At the PBEsol level, Ga2TaZn (Cmmm) shows a shear modulus of 72 GPa and a Young's modulus of 184 GPa.